First-principles data

ReMoS2Se2 [R3m]
functional: rev-vdW-DF2
DOS within ~0.2 eV of E<sub>F</sub>: 0.513 states/eV per atom